DFT results

Within PBEsol on r²SCAN geometries, vacancy-mediated La diffusion in AlRh (Pm-3m, no. 221) (on Rh's site, paired with a vacancy of Rh) (remark: not checked against measurements; may not be converged with the cell's size; the host rearranges differently round the pair and the lone vacancy) is found to have a vacancy–solute binding energy, positive for attraction of 0.61 eV.